Calculated properties

According to r²SCAN+D3(BJ), C10H22Cl4Se2Sn [C2/c] (remark: doubtful) has a direction-averaged hole mass mh (harmonic mean) of 8.685 m0.
According to HSE12s, ScP [P63/mmc] (started as wurtzite) has an average DOS within approximately ±0.2 eV of the Fermi level of 0.028 states/eV per atom.